Simulation summary

[HSE06, of the electrons alone, at long wavelengths] cubic elpasolite Cs₂NaYF₆: optical anisotropy Δn = 0.000, index of refraction (n) = 1.460
[r2SCAN, of the electrons alone, at long wavelengths] Li2 Si1 Te4 Zn1 in I4̄2m, tetragonal: optical anisotropy Δn = 0.141, index of refraction (n) = 2.556
[r2SCAN, of the electrons alone, at long wavelengths] Be1 K4 Sb2 in R3̄m, rhombohedral: optical anisotropy Δn = 0.261, index of refraction (n) = 2.096
[r2SCAN, of the electrons alone, at long wavelengths] SrS4O13 in C2/c: optical anisotropy Δn = 0.061, index of refraction (n) = 1.532
[HSE06, of the electrons alone, at long wavelengths] Na3(N3)2F in P-3m1: optical anisotropy Δn = 0.281, index of refraction (n) = 1.452
[r2SCAN, of the electrons alone] 4H-PbI2 in P63mc: optical anisotropy Δn = 0.309, index of refraction (n) = 2.366 [experiment: PbI2 (P-3m1): refractive index 2.7]
[r2SCAN, of the electrons alone, at long wavelengths] B1 O3 S3 Sm3 in P1̄, triclinic: optical anisotropy Δn = 0.068, index of refraction (n) = 2.330
[r2SCAN, of the electrons alone, at long wavelengths] As1 Cd1 S3 in C2/m, monoclinic: optical anisotropy Δn = 0.462, index of refraction (n) = 2.480
[r2SCAN, of the electrons alone, at long wavelengths] As1 F6 Na1 in R3̄, rhombohedral: optical anisotropy Δn = 0.004, index of refraction (n) = 1.381
[r2SCAN, of the electrons alone, at long wavelengths] Cs1 O8 Re2 Tl1 in R3̄, rhombohedral: optical anisotropy Δn = 0.041, index of refraction (n) = 1.720
[HSE06, of the electrons alone, at long wavelengths] F6 Li2 Zr1 in P3̄1m, trigonal: optical anisotropy Δn = 0.010, index of refraction (n) = 1.470
[r2SCAN, of the electrons alone, at long wavelengths] MoO₂Cl₂·H₂O in Pmn2₁, orthorhombic: optical anisotropy Δn = 0.293, index of refraction (n) = 1.889